Simulation summary

Calculations on an N atom (in C6H18MoN3; bonded to 2 C and Mo; accepting an H bond from O; one of 3 alike) of the adsorbed product of the step O-H* + Mo(NMe2)4 → O-Mo(NMe2)3* + HNMe2 on α-cristobalite SiO₂(101) with 4.9 Q³ silanols/nm² (adsorbed at a surface density of 0.61 × 10¹⁴ per cm²) with r2SCAN ΔSCF on r2SCAN+rVV10 geometries (remark: its lab check passed, but had no case like this; the product may have lower forms) yield a core-level N 1s binding energy (from the vacuum level of the adsorbate-free surface, calibrated to one measured line) of 403.81 eV.